Calculated properties

Task: estimate the r²SCAN result for the C(O)–Ta(Hf) center in ordered Hf0.5Zr0.5O2 in Pc, No. 7 (polar orthorhombic phase, Hf and Zr in alternate (001) planes, charge +3, at a 3-fold site of O, C1 symmetry, atom: the defect's C, with 2 O, 1 Ta and 1 Hf as neighbours).
Answer: on-site force constant along the stiffest axis (all other atoms fixed) 35.7 eV/Å², self-force constant along the middle principal axis with the rest of the lattice frozen 16.1 eV/Å² and on-site force constant along the softest direction (all other atoms fixed) 12.8 eV/Å²

Task: estimate the r²SCAN result for a Zn atom (bonded to 4 O; to 5 O without the defect; 3.02 Å from the defect) at interstitial H (charge -1; as a hydroxyl; nearest metals Zn at 2.4 Å, Zn at 2.4 Å, Ga at 2.8 Å, In at 2.9 Å and Ga at 3.0 Å) in amorphous In-Ga-Zn-O (In:Ga:Zn = 2:1:1) (remark: such values missed their lab check; a learned potential made the glass; it may ionize in a larger cell; metals trap two of the electrons, and in HSE06 such forms are almost never as stable as charge +1).
Answer: ⁶⁷Zn C_Q -19.2 MHz and asymmetry ηQ of the quadrupole coupling tensor 0.11

Task: estimate the r²SCAN result for an ordered substitutional alloy with Si occupying 1/8 of the As sites in GaAs in F-43m, No. 216 (electrically neutral F-43m cell of Ga8As7Si, shear loading along [11-2] on (111), fully relaxed apart from the imposed shear).
Answer: shear-induced dilatation at 42% shear strain -4.5 %

Task: estimate the r2SCAN+rVV10//rev-vdW-DF2 result for the reaction WOCl4(g) + 8/17 (CH3)3CNH2(g) → W(s) + 5/17 CH3CCH(g) + CO(g) + 4/17 N2(g) + 4 HCl(g) (remark: this method missed its lab check, putting depositions too far uphill).
Answer: E_elec(products) − E_elec(reactants) 4.93 eV, ΔG_rxn (200 °C, each gas at 1 bar) 1.69 eV, ΔG_rxn (300 °C, each gas at 1 bar) 1.11 eV and ΔG_rxn (400 °C, each gas at 1 bar) 0.54 eV

Task: estimate the r2SCAN+rVV10 result for the ligand transfer F* + Zn(C2H5)2 → C2H5* + ZnF(C2H5), which hands C2H5 to a top Hf atom (originally bonded to 6 F) on HfF4 in the amorphous phase (1.39 nm² slab cell) (remark: one site of one small amorphous model).
Answer: r(C–Hf) for the newly formed bond, product 2.16 Å

Task: estimate the GGA-PBEsol result for non-crystalline Ti36Al24C40 (from a melt-quench simulation) (remark: some light atoms bonded to each other; not fully relaxed; a learned potential made the glass).
Answer: shortest d(Al–Al) 2.49 Å, shortest Al–Ti nearest-neighbor distance 2.49 Å, shortest Al–C nearest-neighbor distance 1.92 Å, shortest d(Ti–Ti) 2.59 Å, shortest Ti–C nearest-neighbor distance 1.95 Å and shortest d(C–C) 1.39 Å

Task: estimate the PBEsol on HSE06 geometries result for the Nb(Zr)–V(O) center in monoclinic ZrO2 (charge -1, spin 1, on the O site with 4 Zr at a mean 2.21 Å, about C1 symmetry, nucleus: O with 3 Zr at 2.14 to 2.23 Å and 1 Nb at 2.25 Å, 2.25 Å from the atom with the most spin).
Answer: isotropic ¹⁷O HFCC 1.80 MHz, A_dip(¹⁷O) (A∥ = A_iso + 2A_dip) 1.24 MHz, ¹⁷O CQ -1.26 MHz and Voronoi spin population of the atom 0.061 electrons

Task: estimate the HSE result for the As(Si)–N(i) center in 4H-SiC (ground-state structure at each charge state q) (remark: its two charges lie on unlike sites or axes; not checked against measurements).
Answer: (1+/0) CTL above the VBM 1.57 eV, pressure coefficient of the energy separation from the VBM up to the (+1/0) level -8 meV/GPa and pressure derivative of the (+1/0) level depth below the conduction-band minimum 10 meV/GPa